Simulation summary

1. ordered Hf0.5Zr0.5O2 in Pc, yttrium-for-zirconium substitution (Y_Zr), polar orthorhombic phase, Hf/Zr in alternating (001) planes, q = +1, S = 1, approx. C1 symmetry: PBEsol on HSE06 geometries (remark: a lower, rearranged state exists) total net spin on hafnium atoms -0.04 electrons, total net spin on oxygen atoms 2.07 electrons, total net spin on yttrium atoms 0.00 electrons, total net spin on zirconium atoms -0.03 electrons
2. monoclinic ZrO2, carbon-for-oxygen substitution adjacent to a fluorine-for-oxygen substitution (C_O–F_O), charge 0, spin 1/2, on the O site with 4 Zr at a mean 2.21 Å and the O site with 3 Zr at a mean 2.09 Å, about C1 symmetry, nucleus: O with 4 Zr at 2.14 to 2.30 Å, 2.75 Å from the atom with the most spin: HSE06 (remark: this charge is never the stable one) principal component of A(¹⁷O) with the smallest absolute value -6.65 MHz, intermediate-magnitude principal value of the ¹⁷O hyperfine tensor -6.86 MHz, ¹⁷O HFC principal value Aii (greatest in magnitude) -23.9 MHz, core-polarization contribution to the ¹⁷O isotropic hyperfine coupling constant 4.36 MHz
3. bare ZrN(100), ordered monolayer of the amine C6H7N (R-NH2 → RNH2*, R = phenyl): rev-vdW-DF2 (remark: this kind of calculation missed its lab check) optimal packing density among 3.18, 3.82 and 4.77 (lowest energy per molecule) 3.18 molecules/nm²
4. gas-phase ion-pair formation e⁻ + NbCl4(NHMe) → NbCl3(NHMe)⁺ + Cl⁻ + e⁻: CCSD(T)//ωB97X-D3(BJ) (remark: not checked against measurements; some of this molecule's thresholds have a large triples correction) 0 K thermochemical threshold energy 6.72 eV
5. the aqueous cleavage of the In-O bond of In(OH)2(H2O)-OSn(OH)3 (a cluster model of an oxide of In, Ga, Zn or Sn, such as IGZO or ITO) by F⁻, 3 further explicit waters, etchant at 1 mol/L, a path on which the metal first binds the new group: ωB97M-V/SMD//B3LYP-D4 (remark: this method missed its lab check; the metal has fewer neighbors than in many solids, so may react far more easily than its film; the metal may hold too few waters; ωB97M-V's barriers on metals are below measured ones; forms with a further bridge, which can be much lower, were left out) gas-phase electronic contribution to the activation free energy at 25 °C -11.2 kJ mol⁻¹, implicit-solvent correction to the activation free energy at 25 °C 49.0 kJ mol⁻¹, zero-point vibrational energy (ZPVE) contribution to the Gibbs energy of activation at 25 °C -0.3 kJ mol⁻¹, thermal enthalpy term ΔH‡_therm of the Gibbs energy of activation at 25 °C -4.0 kJ mol⁻¹, entropy correction (-TΔS) to the Gibbs activation energy at 25 °C 8.3 kJ mol⁻¹
6. F on O's site in amorphous Ga-Zn oxide (Ga:Zn = 5:1), mean over sites: HSE06 (remark: a learned potential made the glass; not checked against measurements) (+1/−1) charge transition level below the CBM -0.06 eV
7. a-In–Ga–Zn–O with cation ratio In:Ga:Zn = 3:1:2, In atom (bonded to 6 O; 3.88 Å from the defect) at an O vacancy holding two H (charge +2; as one H on metal and a hydroxyl; the missing O was bonded to 1 In and 2 Zn; nearest metals Zn at 1.9 Å, Zn at 2.0 Å, In at 2.1 Å, In at 3.3 Å and Ga at 3.4 Å): r2SCAN (remark: such values missed their lab check, which had only other elements; a learned potential made the glass) ¹¹⁵In nuclear quadrupole coupling constant (C_Q) -113 MHz, electric-field-gradient (EFG) asymmetry η 0.51
8. Mn6 cluster adsorbed on monolayer MoSe2, lowest-lying isomer found, unreacted with the support: rev-vdW-DF2 (remark: the same calculation in r2SCAN+rVV10 missed its lab check; its magnetic state differs between methods) cluster binding energy per atom vs. separated adatoms on the surface (positive = bound) 1.16 eV, Eb/n relative to isolated gas-phase atoms (positive = bound) 1.89 eV
9. clean MgO(100) surface, ordered monolayer of the amine C12H27N (R-NH2 → RNH2*, R = dodecyl): rev-vdW-DF2 (remark: this kind of calculation missed its lab check) optimal packing density among 3.25, 3.79 and 4.55 (lowest energy per molecule) 4.55 molecules/nm²
10. amorphous oxide of In and Ga in the atomic ratio 1:5, Ga atom (with a share of the trapped electrons; neighbours O at 1.93, 1.98, 2.03 and 2.31 Å; nearest metal In at 2.86 Å; 1.43 Å from the defect) at an O vacancy (charge 0; the missing O was bonded to 1 In and 2 Ga; nearest metals Ga at 1.4 Å, In at 1.7 Å, Ga at 2.6 Å, Ga at 3.5 Å and Ga at 3.5 Å): r2SCAN (remark: not checked against measurements; a learned potential made the glass; includes a lasting rearrangement of the glass; with the core hole its sign may differ) initial-state Ga 1s core-level binding energy shift relative to the Ga average in the defect-free film 0.20 eV, ΔEB(Ga 1s, initial state) with respect to the same site in the defect-free cell -0.01 eV
11. a-In–Ga–Zn–O with cation ratio In:Ga:Zn = 2:1:3, In atom (with a share of the trapped electrons; neighbours O at 2.12, 2.28, 2.34, 2.38 and 2.43 Å; nearest metal Zn at 2.77 Å; 2.74 Å from the defect) at interstitial H (charge -1; as a hydroxyl; nearest metals Zn at 2.5 Å, In at 2.5 Å, Zn at 2.5 Å, Zn at 2.6 Å and In at 2.7 Å): r2SCAN (remark: such values missed their lab check, which had only other elements; a learned potential made the glass; it may ionize in a larger cell; metals trap two of the electrons, and in HSE06 such forms are almost never as stable as charge +1) ¹¹⁵In nuclear quadrupole coupling constant (C_Q) -325 MHz, electric-field-gradient (EFG) asymmetry η 0.43
12. pristine W(110) slab, band of the skeletal bend at C bonded to two C, N and two W (mixed with the skeletal bend at W bonded to N and 10 W; the 2nd highest in wavenumber of 3 such; one mode per cell) at the reacting site after the step aniline → NHPh* + H* (aniline dissociates at a bond to H), 1.1 nm² surface cell: PBEsol (remark: not checked against measurements; the product may have lower forms) integrated IR absorption intensity per cell, polarised along the surface normal 0.1 km/mol
13. θ-Al2O3 in C2/m, gallium-for-aluminum substitution adjacent to a nitrogen-for-oxygen substitution (Ga_Al–N_O), q = 0, S = 1/2, Al site (4 O neighbors, d_avg = 1.77 Å) and O site (3 Al neighbors, d_avg = 1.79 Å), point group ~C1: DD-PBE0 on HSE06 geometries total net spin on aluminum atoms 0.00 electrons, total net spin on gallium atoms 0.00 electrons, total net spin on nitrogen atoms 0.87 electrons, total net spin on oxygen atoms 0.13 electrons
14. bare monoclinic HfO2(-111), C atom (bonded to 3 H and C; one of 2 alike) of intact adsorbed acetone, coverage 0.76 per nm²: HSE06 ΔSCF on r2SCAN+rVV10 geometries (remark: its lab check passed, but had no case like this; a bond of the surface opens) C 1s binding energy (referenced to the vacuum level of the adsorbate-free surface, calibrated to one measured line) 289.53 eV
15. CHC + O → C2 + OH reaction with all species adsorbed on Ir(100): rev-vdW-DF2 (remark: not checked against measurements) reaction energy at infinite separation of the adsorbed species 0.71 eV
16. P42/nmc tetragonal HfO2, Be on 3.12% of cation sites, compensating O vacancies on 1.56% of O sites, epitaxially strained to the (111) plane of the polar phase at -2% biaxial strain, in its own lowest-energy orientation, single Hf31BeO63 SQS: r2SCAN (remark: not checked against measurements; the tetragonal cell is distorted, and is tetragonal only on average) calculated band gap Eg (counting any defect levels) 4.78 eV
17. Si(NH2)3-H + H2O2 in water, oxidation at the Si-H bond (cluster model of hydrogen-rich nitride or polysilazane), 3 additional explicit waters, etchant concentration 1 mol L⁻¹, via a stepwise oxidation mechanism, not the lowest route located: ωB97M-V/C-PCM//B3LYP-D4 (remark: this method missed its lab check; the vibrations don't confirm a saddle; probably too high, as this functional overestimates saddles with a long O-O bond) ΔG‡ at 25 °C (maximum rise in G from the reactants or any prior minimum) 94.5 kJ mol⁻¹
18. abstraction reaction H + Cu(Me-amd) → H2 + Cu(CH3NC(CH3)NCH2) (gas phase), Me-amd: N,N'-dimethylacetamidinate: ωB97M-V//ωB97X-D3(BJ) (remark: this method missed its lab check on activation energies) enthalpy of activation at 298 K (doublet pathway, from separated reactants) -69.5 kJ mol⁻¹
19. gas-phase protolysis RuCp2 + PH3 → Ru(PH2)Cp + CpH: transition-state theory with Eckart tunneling on r2SCAN-D4//ωB97X-D3(BJ) (remark: the same calculation in ωB97M-V missed its lab check on rates; another path may be far faster) log10(k∞/cm³ molecule⁻¹ s⁻¹) at 100 °C -38.8, log10(k∞/cm³ molecule⁻¹ s⁻¹) at 200 °C -31.9, log10(k∞/cm³ molecule⁻¹ s⁻¹) at 300 °C -27.5, log10(k∞/cm³ molecule⁻¹ s⁻¹) at 400 °C -24.8
20. Cl-precovered Mo(321) (7.2 × 10¹⁴ Cl cm⁻²): H2* → 2 H*, supercell area of 1.11 nm²: optB88-vdW//rev-vdW-DF2 (remark: not checked against measurements) reaction energy at infinite separation of the adsorbed species -0.87 eV
21. H-covered Ge(110) with one adatom bound to each topmost Ge, etch step (*Ge)(*GeH)2GeCl + Cl2(g) → (*Ge)(*GeH)GeCl2 + *GeHCl (Cl2 breaking the Ge-Ge chain bond), cell area 1.36 nm²: RPBE//r2SCAN+rVV10 (remark: not checked against measurements) reaction energy from separated reactants to product at the most favorable site found -0.10 eV
22. thermal ALD of MoSi2 on Si-terminated hexagonal MoSi2(10-11) from Mo(PF3)6, then Si3H8, doses: 10 Pa for 2 s then 100 Pa for 10 s, with 5 s purges: a mean-field microkinetic model on optB88-vdW//rev-vdW-DF2 (worse than guessing on published processes) (remark: this model missed its lab check; no growth of MoSi2; that may be false, as this functional puts deposition too far uphill) net GPC (Mo, 100 °C) 0.00 atoms/nm², net GPC (Si, 100 °C) 0.00 atoms/nm², net GPC (Mo, 200 °C) 0.00 atoms/nm², net GPC (Si, 200 °C) 0.00 atoms/nm², net GPC (Mo, 300 °C) 0.00 atoms/nm², net GPC (Si, 300 °C) 0.00 atoms/nm²
23. 6-layer WSe2 in the AbA–BcB–CaC–AbA–CaC–BcB stacking order (bottom to top), stacking notation starts at the bottom, capitals mark anions: LDA (remark: not checked against measurements) average electrostatic potential at the atoms of layer 2 relative to those of layer 1 (layers numbered from the bottom) -52.5 mV, average electrostatic potential at the atoms of layer 3 relative to those of layer 2 (layers numbered from the bottom) -65.9 mV, average electrostatic potential at the atoms of layer 4 relative to those of layer 3 (layers numbered from the bottom) -62.5 mV, average electrostatic potential at the atoms of layer 5 relative to those of layer 4 (layers numbered from the bottom) 63.0 mV, average electrostatic potential at the atoms of layer 6 relative to those of layer 5 (layers numbered from the bottom) 52.4 mV
24. Al(N(CH3)2)Cp adsorbed on Al/Cu-terminated η2-CuAl(001) (axes b < c < a): rev-vdW-DF2 (remark: this method missed its lab check) formation energy relative to Al(s), CH4(g), NH3(g) and H2(g) 5.56 eV